First-principles data

tetragonal WRu₃ (P4/mmm, tetragonal) was studied in HSE06, where its bulk modulus K equals 348 GPa.
Within LDA, PbCdSn2Se4 (Pmmm) is found to have a mean atomic volume of 25.2 Å³ per atom.
Within r²SCAN, Sc2GaAlN4 (I-4) (+0.8% biaxial strain in the (001) plane) is found to have a mean atomic volume of 12.7 Å³ per atom.
orthorhombic BaPbLu₄O₈ (Amm2, orthorhombic) (+3% (001) biaxial strain, out-of-plane dimension fixed) was studied in r²SCAN (remark: without LO-TO splitting), where its highest phonon wavenumber at q = 0 (without LO–TO splitting) equals 533 cm-1.
Within HSE06, Cd4S3Te (Cm) (-1.5% uniaxial strain along [100], other dimensions held) is found to have a min. optical phonon freq. at Γ (imag. as negative) of 32.76 cm-1.
tetragonal HfTaAg (P4/nmm, tetragonal) was studied in r²SCAN, where its DOS within ~0.2 eV of EF equals 0.802 states/eV per atom, its free-carrier plasma energy averaged over all directions equals 4.683 eV, its intraband plasma frequency ωp (E ∥ ab) equals 5.118 eV, its intraband plasma frequency ωp (E ∥ c) equals 3.662 eV, its ρ0λ averaged over transport directions equals 10.30 10⁻¹⁶ Ω m² and its in-plane ρλ product equals 8.490 10⁻¹⁶ Ω m².
rhombohedral KNaSe₆At₂ (R3, rhombohedral) was studied in r²SCAN, where its mean atomic volume equals 39.8 Å³ per atom.
gamma-InSe (R3m) was studied in LDA, where its calculated bandgap energy equals 0.17 eV. In experiments on it, the band gap is 1.26 eV (γ, single crystal, 300 K, direct).
LiICl2 (P63/mmc) was studied in optB88-vdW, where its harmonic average of the effective mass of holes over crystal directions equals 0.933 m_e.
Within PBEsol, cubic zinc hexafluorotitanate (Fm-3m, cubic) is found to have a min. optical phonon freq. at Γ (imag. as negative) of -30.43 cm-1, an orientationally averaged electronic relative permittivity εr,∞ of 2.511, a long-wavelength index of refraction (isotropic average) of 1.585 and a Δn (ne − no) of 0.000.
Within HSE06, MoPt4 (I4/m) is found to have a bulk modulus K of 295 GPa.
rhombohedral AgScSe₂ (R-3m, rhombohedral) was studied in HSE06, where its mean atomic volume equals 26.7 Å³ per atom.